First-principles data

Calculations on SiHCl3(ads) → SiCl3(ads) + H(ads) on the Mo(110) surface with RPBE//rev-vdW-DF2 (remark: it probably has a faster way to split; the saddle is mainly another motion than the bond's breaking; the reactant is unbound in this method, so this means little; the top lies below the separated reactants or products) yield an activation energy from the adsorbed reactant of -0.18 eV.

Calculations on an F atom (bonded to Mo, and to Si of the surface; one of 2 alike) of intact adsorbed MoF6 on bare Pnma-NiSi(010) (shortest cell edge along b) (0.89 nm⁻² coverage) with r2SCAN+rVV10 (remark: the thin slab distorts; the surface is metastable, as it has a lower form; partly dissociated, with a bond stretched by over 18%; at best metastable, as a reacted form is lower) yield a F–Mo bond length of 2.24 Å, a fluorine–silicon bond distance to the surface of 1.67 Å and a vertical offset Δz from the highest non-H atom of the pre-adsorption surface of 1.6 Å.

Calculations on a single Cu adatom on bare Si(100), with buckled dimers (p(2×2)) with HSE06+D3(BJ)//r2SCAN+rVV10 (remark: the same calculation in r2SCAN+rVV10 missed its lab check on metal adatoms; the adatom is metastable, as it's lower once it enters or rearranges the surface; D3's coefficients switch near this geometry) yield a ΔE_ads from the free atom (negative = exothermic) of -2.860 eV.

Calculations on the aqueous equilibrium [GaF(H2O)5]²⁺ + F⁻ ⇌ [GaF2(H2O)4]⁺ + H2O with PBE0-D3(BJ)/SMD//B3LYP-D4 with 12 explicit outer waters (remark: the same calculation in ωB97M-V/SMD missed its lab check; the method's mean absolute error on like measurements is 2.2 log units) yield a base-10 logarithm of the binding constant K at 25 °C of 1.8.

Calculations on the reaction NH2NH* → NH2* + NH* on W(110) with optB88-vdW//rev-vdW-DF2 (remark: the same calculation in rev-vdW-DF2 missed its lab check) yield an activation energy from the adsorbed reactant of 0.35 eV.

With rev-vdW-DF2, we obtain for C2H6 adspecies on the Al termination of Al3Ti(110) an adsorption-induced change in zero-point energy of 0.01 eV, a total net Bader charge summed over the adsorbate atoms of -0.05 e, a work function change upon adsorption at one adsorbate per 1.4 nm² of -0.05 eV and a harmonic ν_max of the adsorbate of 3007 cm⁻¹.

Calculations on CCHCHCCHCHCHCO on Rh(211) with optB88-vdW//rev-vdW-DF2 (remark: the same calculation in rev-vdW-DF2 missed its lab check) yield a formation energy E_f with respect to gaseous CH4, H2O and H2 of 7.75 eV.

Calculations on the reaction MoCp2* + H* → Mo(Cp)* + CpH* on Si-terminated tetragonal MoSi2(112) with r2SCAN+rVV10//rev-vdW-DF2 (remark: the same calculation in rev-vdW-DF2 missed its lab check; the surface itself rearranges; the saddle is only one stage's, and another may be higher; DFT didn't follow the whole path) yield an activation energy relative to the separately adsorbed reactants of 1.31 eV.